According to r2SCAN+rVV10, the reaction GeH2(g) + H* → GeH3* (insertion in a surface bond) at a surface Si atom on H-terminated Si(001)-(2×1) (2.36 nm² slab cell) has a transition-state interatomic distance of the Ge–Si bond made in the reaction of 2.63 Å, a transition-state interatomic distance of the Ge–H bond made in the reaction of 1.55 Å, a R(Si-H) in the transition-state geometry, bond broken of 2.42 Å and a lower bound on the TS imaginary frequency of 441 cm^-1.